Relaxed structures from a DFT study of interstitial N at the threading screw (c-type) dislocation in AlN (P63mc)

They can include metastable forms and reference structures, such as a clean host or a free molecule. Learned potentials proposed many of the starting structures, and made any amorphous part.

The defect in the dipole's cell (Al336N337, charge +1), relaxed in r2SCAN:
673
Lattice="17.0646 -18.8737 2.4891 20.2065 18.8737 -2.4891 0 0 9.9566" pbc="T T T"
N 17.371 11.691 -1.37
N 26.647 11.666 -1.408
N 15.834 14.372 -1.416
N 20.457 11.697 -1.227
N 23.554 11.69 -1.239
N 18.908 14.416 -1.156
N 22.01 14.404 -1.079
Al 14.23 9.903 -1.048
Al 26.674 9.866 -0.852
Al 15.793 12.574 -0.89
N 20.454 17.115 -0.851
Al 15.795 7.23 -0.832
Al 17.346 9.898 -0.789
Al 25.109 7.185 -0.704
Al 20.448 9.893 -0.661
Al 23.559 9.887 -0.682
Al 18.898 12.594 -0.664
Al 25.123 12.572 -0.678
Al 18.891 7.197 -0.643
Al 21.998 7.194 -0.598
Al 22.009 12.586 -0.593
Al 17.338 15.289 -0.602
Al 17.336 4.507 -0.546
Al 23.551 4.498 -0.456
Al 20.438 4.501 -0.437
Al 20.458 15.283 -0.438
Al 18.889 1.809 -0.207
Al 21.994 1.807 -0.173
Al 25.122 1.801 -0.217
Al 28.277 1.777 -0.187
N 31.175 1.698 -0.137
N 4.921 4.517 -0.126
Al 1.813 0.885 0.053
Al 4.906 0.885 0.067
Al 35.977 0.876 0.08
N 7.984 4.628 0.082
Al 14.115 -0.929 0.209
Al 23.547 -0.875 0.174
Al 7.944 0.93 0.236
Al 32.846 0.865 0.157
N 9.334 2.084 0.164
N 32.797 4.445 0.211
Al 26.653 -0.878 0.37
N 29.95 0.938 0.434
N 9.599 7.225 0.39
Al 15.766 -3.588 0.504
Al 6.461 3.602 0.463
N 11.155 9.912 0.529
N 11.068 -4.519 0.606
N 29.793 -4.487 0.626
Al 25.094 -3.566 0.564
N 11.158 4.518 0.579
Al 11.06 1.498 0.669
N 12.707 7.218 0.748
Al 12.666 -3.542 0.831
N 29.689 4.407 0.769
Al 7.983 6.361 0.795
Al 26.637 -6.271 0.887
Al 28.181 -3.592 0.94
N 31.444 -1.866 0.923
Al 29.821 -1.04 0.851
Al 31.314 3.47 0.945
Al 9.45 3.781 0.87
N 28.191 7.158 0.931
N 14.258 9.909 0.853
N 12.866 1.967 1.038
N 26.639 9.86 1.048
N 15.814 12.605 1.007
N 7.981 -4.5 1.056
N 14.275 4.56 1.096
N 15.811 7.217 1.069
N 17.36 9.905 1.11
Al 11.132 -6.303 1.188
Al 29.743 -6.279 1.237
N 9.564 -1.746 1.217
N 26.577 4.508 1.224
Al 11.117 6.316 1.156
N 25.068 7.192 1.191
N 20.447 9.898 1.239
N 23.539 9.896 1.219
N 18.908 12.612 1.236
N 25.098 12.588 1.225
Al 9.575 -9.014 1.341
N 4.906 -4.482 1.335
Al 29.777 6.233 1.326
N 18.893 7.187 1.257
N 21.984 7.186 1.303
Al 12.672 9.009 1.299
N 22.001 12.604 1.307
N 17.365 15.325 1.294
N 17.335 4.476 1.353
N 23.517 4.479 1.444
Al 14.23 11.696 1.428
Al 9.568 -3.628 1.51
Al 31.311 -3.616 1.476
N 6.435 -1.78 1.515
N 34.405 -1.725 1.517
N 20.426 4.476 1.464
Al 28.225 8.961 1.497
N 20.461 15.309 1.46
Al 8.021 -6.313 1.558
N 3.355 -1.77 1.641
N 15.757 1.748 1.59
Al 12.697 3.686 1.556
Al 14.231 6.35 1.569
Al 15.785 9.012 1.602
Al 15.791 14.381 1.649
N 18.861 1.769 1.694
N 21.949 1.771 1.728
N 24.979 1.767 1.679
N 27.865 1.822 1.678
Al 26.637 6.316 1.704
Al 25.098 8.988 1.743
Al 26.657 11.641 1.674
Al 17.344 11.692 1.708
Al 28.112 3.669 1.787
Al 17.326 6.3 1.815
Al 18.889 8.993 1.791
Al 21.995 8.993 1.843
Al 20.448 11.69 1.849
Al 23.555 11.685 1.839
Al 6.474 -3.615 1.907
Al 15.761 3.608 1.921
Al 20.432 6.297 1.931
Al 23.537 6.3 1.904
Al 18.896 14.387 1.918
N 17.299 -0.934 2.008
N 20.425 -0.925 2.014
N 1.804 0.929 1.953
N 4.907 0.932 1.973
N 35.95 0.943 1.974
Al 22.008 14.38 1.998
Al 3.364 -3.601 2.052
N 14.091 -0.981 2.128
N 23.544 -0.927 2.079
Al 32.849 -0.868 2.133
N 7.947 0.939 2.1
N 32.74 1.036 2.071
Al 18.867 3.602 2.096
Al 21.969 3.604 2.135
Al 25.067 3.608 2.051
Al 7.891 -0.889 2.21
N 26.645 -0.947 2.249
Al 10.68 -0.728 2.195
Al 14.124 0.945 2.195
Al 20.459 17.072 2.227
N 18.874 -14.373 2.31
N 18.871 -3.613 2.277
N 21.99 -3.608 2.304
Al 1.808 -0.906 2.337
Al 4.902 -0.911 2.314
Al 35.97 -0.9 2.308
Al 29.288 0.833 2.285
N 15.743 -14.382 2.401
N 15.75 -3.626 2.4
Al 17.299 0.908 2.353
Al 20.402 0.91 2.405
Al 23.47 0.914 2.434
Al 26.426 0.897 2.435
N 10.969 0.991 2.426
N 6.478 3.627 2.369
N 17.314 -11.693 2.506
N 20.431 -11.672 2.475
N 18.874 -8.989 2.521
N 17.316 -6.306 2.5
N 20.432 -6.291 2.45
N 23.551 -6.285 2.549
N 25.105 -3.607 2.464
N 23.529 -11.628 2.594
N 15.76 -9.018 2.636
N 21.985 -8.965 2.553
Al 3.363 1.787 2.647
N 14.186 -11.708 2.694
N 25.108 -8.966 2.73
N 14.205 -6.354 2.699
N 12.637 -3.694 2.736
Al 15.736 -1.774 2.739
Al 18.864 -1.784 2.686
Al 21.975 -1.782 2.72
N 29.718 -0.948 2.705
Al 34.4 1.786 2.724
N 9.555 3.702 2.729
N 8.028 6.338 2.695
Al 17.327 -15.293 2.846
Al 20.431 -15.29 2.832
N 26.664 -6.281 2.787
N 28.207 -3.604 2.837
Al 6.441 1.79 2.756
N 31.29 3.638 2.848
N 12.636 -9.018 2.898
Al 20.427 -4.476 2.932
Al 25.08 -1.783 2.857
Al 4.916 4.494 2.949
Al 14.221 -15.303 3.019
Al 18.883 -12.594 3.02
N 11.067 -11.722 3.025
Al 17.325 -4.485 2.979
Al 23.531 -4.473 3.027
Al 9.493 1.855 3.03
Al 15.778 -12.603 3.127
Al 21.979 -12.577 3.066
Al 17.336 -9.903 3.143
Al 20.432 -9.881 3.104
Al 18.882 -7.185 3.077
Al 21.98 -7.168 3.106
N 11.085 -6.321 3.089
N 29.778 -6.267 3.137
N 11.158 6.289 3.058
Al 23.523 -9.853 3.217
N 9.536 -9.014 3.239
Al 15.788 -7.218 3.2
Al 14.241 -4.551 3.184
Al 28.201 -1.785 3.209
Al 7.981 4.532 3.213
N 29.739 6.276 3.227
N 12.706 8.986 3.201
Al 14.226 -9.913 3.33
Al 25.083 -7.17 3.277
Al 26.623 -4.481 3.282
Al 12.726 -1.97 3.322
Al 32.9 4.514 3.262
N 14.265 11.681 3.329
Al 12.665 -12.623 3.389
N 9.429 -3.735 3.38
N 31.336 -3.553 3.37
N 28.193 8.97 3.398
Al 26.635 -9.861 3.464
Al 12.678 -7.222 3.486
N 7.962 -6.344 3.459
Al 31.344 1.935 3.451
N 12.666 3.526 3.454
N 14.245 6.279 3.464
Al 9.566 7.206 3.462
N 15.807 8.983 3.502
N 15.858 14.346 3.544
Al 11.121 -9.925 3.642
Al 28.188 -7.17 3.568
N 28.07 3.778 3.635
N 26.596 6.338 3.605
N 25.077 8.995 3.644
Al 11.122 9.899 3.609
N 17.374 11.675 3.607
N 26.638 11.658 3.575
Al 11.102 -4.529 3.67
Al 29.735 -4.483 3.698
Al 11.072 4.505 3.677
N 17.343 6.272 3.714
N 18.905 8.977 3.691
N 21.994 8.986 3.744
N 23.55 11.698 3.74
Al 9.569 -7.227 3.849
N 6.436 -3.582 3.817
N 10.968 -1.378 3.797
N 15.779 3.564 3.812
N 20.438 6.275 3.831
N 23.527 6.281 3.807
Al 12.66 7.2 3.838
N 20.459 11.692 3.75
N 18.922 14.397 3.82
N 29.594 1.395 3.93
Al 29.757 4.514 3.85
Al 14.225 9.889 3.933
N 22.015 14.405 3.9
N 3.348 -3.573 3.952
Al 31.252 -1.79 4.027
N 32.868 -0.809 4.019
N 18.877 3.574 3.994
N 21.972 3.575 4.036
N 25.066 3.584 3.96
Al 28.218 7.189 4
N 7.913 -0.87 4.059
N 14.115 0.864 4.109
Al 14.19 4.491 4.15
Al 15.771 7.196 4.147
Al 26.664 9.868 4.13
Al 15.8 12.557 4.084
N 20.474 17.107 4.128
Al 7.972 -4.604 4.171
Al 9.292 -2.062 4.198
N 1.806 -0.875 4.236
N 4.891 -0.876 4.214
N 35.976 -0.866 4.2
N 17.299 0.875 4.246
Al 17.34 9.882 4.189
N 20.414 0.881 4.304
N 23.502 0.884 4.335
N 26.523 0.873 4.286
Al 12.446 1.766 4.265
Al 26.587 4.614 4.347
Al 18.878 7.191 4.334
Al 25.08 7.225 4.28
Al 20.443 9.89 4.317
Al 23.548 9.899 4.299
Al 18.901 12.581 4.315
Al 25.121 12.578 4.301
Al 4.907 -4.507 4.413
Al 27.932 2.062 4.367
Al 17.303 4.497 4.429
Al 21.984 7.199 4.382
Al 22.008 12.588 4.387
Al 17.358 15.259 4.376
N 3.395 1.816 4.547
Al 20.419 4.501 4.541
Al 23.521 4.51 4.518
Al 20.464 15.277 4.541
N 15.803 -1.83 4.636
N 18.892 -1.811 4.586
N 22.008 -1.805 4.62
Al 34.391 -1.798 4.573
Al 15.696 1.803 4.609
N 34.473 1.846 4.612
N 17.32 -15.255 4.745
N 20.434 -15.256 4.733
Al 3.357 -1.807 4.725
Al 6.44 -1.81 4.65
N 6.529 1.815 4.658
N 20.446 -4.493 4.833
N 25.155 -1.796 4.758
Al 18.846 1.809 4.765
Al 21.953 1.815 4.817
Al 25.03 1.831 4.813
N 14.202 -15.243 4.907
N 18.884 -12.573 4.92
N 17.333 -4.511 4.879
N 23.571 -4.483 4.93
N 9.709 1.865 4.888
N 4.949 4.51 4.853
N 15.767 -12.576 5.025
N 21.994 -12.56 4.968
N 17.334 -9.898 5.043
N 20.443 -9.875 5.006
N 18.889 -7.193 4.978
N 22.003 -7.174 5.007
Al 1.84 0.888 5.03
Al 36.025 0.891 5.04
Al 17.324 -17.085 5.137
N 23.552 -9.857 5.118
N 15.789 -7.238 5.099
N 14.267 -4.627 5.081
Al 17.342 -0.885 5.08
Al 20.437 -0.882 5.091
Al 4.948 0.883 5.057
N 8.064 4.528 5.104
N 14.21 -9.896 5.229
N 25.119 -7.176 5.178
N 26.683 -4.487 5.183
N 12.911 -2.086 5.157
N 28.35 -1.781 5.155
Al 14.301 -0.932 5.234
Al 23.547 -0.875 5.152
Al 8.14 0.925 5.165
Al 33.021 0.924 5.225
N 32.898 4.582 5.158
N 12.65 -12.566 5.28
Al 26.673 -0.832 5.317
N 31.553 2.017 5.304
Al 18.885 -14.391 5.387
N 26.669 -9.872 5.363
N 12.65 -7.224 5.389
Al 18.886 -3.579 5.357
Al 21.99 -3.572 5.385
N 9.614 7.215 5.36
Al 15.784 -14.393 5.482
N 11.092 -9.911 5.543
N 28.226 -7.186 5.469
Al 20.436 -6.273 5.529
Al 15.789 -3.602 5.466
Al 6.487 3.587 5.458
N 11.157 9.91 5.508
Al 17.339 -11.697 5.584
Al 20.434 -11.681 5.552
Al 18.887 -8.985 5.598
Al 21.982 -8.965 5.633
Al 17.34 -6.292 5.574
Al 23.54 -6.265 5.629
N 11.089 -4.519 5.571
N 29.792 -4.509 5.599
Al 25.095 -3.561 5.552
N 11.18 4.513 5.571
Al 23.521 -11.656 5.682
Al 15.796 -9.014 5.715
Al 11.183 -1.506 5.652
Al 29.85 1.343 5.749
N 29.757 4.49 5.741
N 12.704 7.206 5.735
Al 14.236 -11.691 5.767
Al 25.086 -8.967 5.809
N 9.54 -7.219 5.75
Al 14.267 -6.361 5.792
Al 9.584 3.535 5.793
Al 8.024 6.307 5.767
N 14.257 9.902 5.831
Al 26.639 -6.273 5.867
Al 12.798 -3.783 5.866
Al 28.184 -3.596 5.895
N 31.417 -1.914 5.928
N 28.195 7.182 5.905
Al 12.679 -9.011 5.975
N 9.376 -1.971 6.012
Al 31.445 3.731 5.973
N 14.263 4.492 6.032
N 15.805 7.198 6.042
N 26.649 9.884 6.031
N 15.825 12.585 5.984
Al 11.127 -11.697 6.107
N 7.969 -4.563 6.076
Al 11.115 6.296 6.147
N 17.361 9.893 6.088
Al 11.131 -6.317 6.153
Al 29.738 -6.294 6.218
N 12.676 1.737 6.204
N 28.139 1.88 6.235
N 26.628 4.516 6.247
N 18.896 7.184 6.235
N 25.085 7.194 6.181
N 20.451 9.896 6.218
N 23.546 9.899 6.2
N 18.914 12.604 6.216
N 25.109 12.6 6.202
Al 9.577 -9.008 6.316
N 4.906 -4.475 6.314
Al 29.797 -1.249 6.254
N 17.337 4.48 6.332
Al 29.784 6.281 6.309
N 21.991 7.185 6.283
Al 12.673 9.002 6.28
N 22.008 12.604 6.287
N 17.375 15.307 6.28
Al 31.334 -3.684 6.436
N 20.438 4.475 6.442
N 23.539 4.474 6.42
Al 14.232 11.691 6.406
N 20.469 15.306 6.44
Al 9.546 -3.689 6.537
N 34.452 -1.782 6.469
N 6.484 -1.75 6.547
N 15.81 1.776 6.513
Al 12.677 3.62 6.487
Al 14.225 6.306 6.522
Al 28.23 8.979 6.476
Al 8.014 -6.351 6.561
N 3.374 -1.767 6.627
Al 15.783 8.999 6.576
Al 15.811 14.348 6.644
N 18.888 1.773 6.666
N 21.995 1.774 6.715
N 25.123 1.772 6.705
Al 28.212 3.636 6.715
Al 26.662 6.324 6.705
Al 25.109 8.997 6.726
Al 17.35 11.679 6.687
Al 26.679 11.676 6.652
Al 17.328 6.3 6.793
Al 18.892 8.99 6.77
Al 22.001 8.993 6.822
Al 20.454 11.688 6.828
Al 23.566 11.69 6.817
Al 6.481 -3.608 6.887
N 1.844 0.928 6.931
N 36.034 0.934 6.941
Al 15.77 3.612 6.899
Al 20.438 6.296 6.91
Al 23.547 6.299 6.883
Al 18.907 14.38 6.899
N 17.352 -17.052 7.032
Al 3.37 -3.598 7.035
N 17.343 -0.931 6.987
N 20.449 -0.921 6.993
N 23.569 -0.918 7.048
N 4.957 0.933 6.952
Al 25.102 3.62 7.043
Al 22.02 14.382 6.977
N 14.297 -0.945 7.099
Al 32.931 -0.931 7.091
N 33.068 0.898 7.062
N 8.162 0.978 7.086
Al 18.878 3.605 7.071
Al 21.988 3.606 7.119
Al 8.117 -0.946 7.157
N 26.718 -0.888 7.206
Al 11.579 0.707 7.186
Al 14.36 0.883 7.208
Al 20.47 17.071 7.202
N 18.893 -14.37 7.288
N 18.887 -3.611 7.258
N 22.004 -3.601 7.284
Al 1.826 -0.907 7.316
Al 4.94 -0.907 7.298
Al 35.991 -0.908 7.276
N 30.253 0.306 7.258
Al 17.344 0.911 7.328
N 15.778 -14.365 7.382
N 20.441 -6.291 7.43
N 15.773 -3.627 7.373
N 25.127 -3.579 7.447
N 11.27 -1.01 7.418
Al 20.436 0.913 7.382
Al 23.554 0.922 7.408
Al 26.755 1.003 7.37
N 6.502 3.625 7.354
N 17.33 -11.685 7.485
N 20.445 -11.674 7.454
N 18.884 -8.989 7.499
N 21.998 -8.971 7.533
N 17.327 -6.307 7.477
N 23.561 -6.277 7.528
N 23.556 -11.657 7.579
N 15.772 -9.004 7.616
Al 3.395 1.787 7.622
N 14.217 -11.665 7.669
N 25.115 -8.966 7.709
N 14.223 -6.338 7.693
N 12.694 -3.708 7.725
Al 18.891 -1.782 7.669
Al 21.999 -1.773 7.698
Al 6.516 1.773 7.691
Al 34.522 1.772 7.735
N 9.614 3.688 7.699
N 8.043 6.351 7.658
Al 17.348 -15.289 7.826
Al 20.45 -15.289 7.811
N 26.674 -6.268 7.765
N 28.242 -3.552 7.79
Al 15.808 -1.79 7.761
Al 25.118 -1.736 7.813
N 31.334 3.523 7.827
N 12.645 -9 7.876
Al 20.44 -4.475 7.911
Al 31.468 1.626 7.9
Al 4.929 4.488 7.931
Al 14.253 -15.275 7.985
Al 18.894 -12.592 7.999
Al 21.992 -12.584 8.049
N 11.089 -11.687 8.012
Al 17.339 -4.489 7.954
Al 23.548 -4.46 8.005
Al 12.753 -1.862 8.03
N 11.163 6.314 8.048
Al 15.792 -12.589 8.102
Al 17.343 -9.897 8.123
Al 20.44 -9.882 8.084
Al 18.89 -7.185 8.056
Al 21.99 -7.168 8.084
N 11.09 -6.294 8.055
N 29.776 -6.267 8.118
N 29.851 -0.93 8.103
Al 8.01 4.548 8.143
Al 23.537 -9.867 8.195
N 9.541 -8.99 8.219
Al 15.8 -7.21 8.187
Al 14.27 -4.534 8.212
N 29.739 6.202 8.213
N 12.711 9.003 8.179
Al 14.239 -9.889 8.312
Al 25.091 -7.166 8.255
Al 26.646 -4.461 8.253
N 31.371 -3.621 8.333
Al 28.133 -1.744 8.261
Al 9.526 1.966 8.287
Al 32.902 4.443 8.271
N 14.267 11.693 8.304
Al 12.708 -12.556 8.378
Al 26.639 -9.871 8.441
N 9.579 -3.534 8.435
N 12.82 3.728 8.357
N 14.286 6.337 8.423
Al 9.569 7.215 8.445
N 28.199 8.946 8.377
Al 12.683 -7.206 8.46
N 8.001 -6.285 8.456
N 15.817 9.005 8.476
Al 11.127 -9.9 8.625
Al 28.189 -7.172 8.551
N 28.194 3.437 8.635
Al 11.146 4.524 8.637
N 26.644 6.253 8.598
N 25.095 8.972 8.622
Al 11.124 9.908 8.586
Al 11.173 -4.51 8.668
Al 29.744 -4.482 8.684
N 17.356 6.283 8.696
N 18.909 8.984 8.671
N 22 8.983 8.722
Al 9.586 -7.204 8.84
N 6.465 -3.566 8.778
N 11.283 1.37 8.777
N 15.812 3.578 8.809
Al 29.803 4.404 8.818
N 20.449 6.276 8.81
N 23.542 6.269 8.781
Al 12.678 7.22 8.804
N 3.364 -3.572 8.934
N 25.09 3.559 8.934
Al 31.424 -1.9 9.026
N 32.928 -0.873 8.962
N 18.899 3.574 8.971
N 21.994 3.573 9.017
Al 28.234 7.158 8.99
Al 8.051 -4.495 9.129
N 8.125 -0.866 9.072
N 14.339 0.866 9.054
Al 14.274 4.601 9.149
Al 9.788 -1.771 9.232
N 1.821 -0.877 9.215
N 4.942 -0.875 9.191
N 35.986 -0.872 9.176
N 17.36 0.875 9.227
Al 12.957 2.059 9.182
N 20.446 0.879 9.279
N 23.556 0.874 9.297
N 26.73 0.862 9.289
Al 26.679 4.474 9.294
Al 4.935 -4.495 9.389
N 3.361 1.816 9.521
Al 6.543 -1.804 9.567
N 18.872 -1.809 9.57
N 22.004 -1.802 9.599
Al 34.418 -1.807 9.566
N 6.447 1.83 9.587
N 34.383 1.805 9.637
N 17.337 -15.257 9.727
N 20.45 -15.255 9.711
Al 3.387 -1.805 9.695
N 15.729 -1.815 9.663
N 25.142 -1.792 9.719
Al 15.807 1.809 9.651
N 20.439 -4.49 9.812
N 14.228 -15.266 9.885
N 18.886 -12.57 9.899
N 22 -12.563 9.949
N 17.31 -4.504 9.858
N 23.567 -4.482 9.905
N 12.547 -1.868 9.888
N 15.768 -12.576 10.002
N 17.325 -9.889 10.023
N 20.441 -9.874 9.984
N 18.88 -7.188 9.958
N 21.999 -7.172 9.984
Al 17.366 -17.089 10.117
N 23.552 -9.855 10.093
N 15.763 -7.212 10.085
N 14.189 -4.53 10.103
N 28.251 -1.838 10.121
Al 17.309 -0.883 10.069
Al 20.43 -0.883 10.069
N 14.202 -9.904 10.213
N 25.118 -7.174 10.155
N 26.687 -4.489 10.153
N 12.65 -12.615 10.281
N 26.67 -9.866 10.342
Al 18.874 -3.579 10.334
Al 18.895 -14.389 10.366
N 12.634 -7.221 10.36
N 28.228 -7.178 10.45
Al 21.986 -3.572 10.361
Al 15.793 -14.392 10.455
Al 20.437 -11.681 10.531
N 11.087 -9.93 10.525
Al 20.431 -6.271 10.507
Al 17.337 -11.693 10.562
Al 18.883 -8.982 10.576
Al 21.981 -8.964 10.609
Al 17.328 -6.285 10.557
Al 23.538 -6.265 10.605
Al 23.528 -11.655 10.651
Al 15.782 -9.002 10.695
N 9.542 -7.218 10.738
Al 14.231 -11.706 10.753
Al 25.085 -8.965 10.785
Al 14.225 -6.31 10.764
Al 12.672 -9.011 10.954
Al 11.121 -11.728 11.085
N 17.312 -17.063 12.019
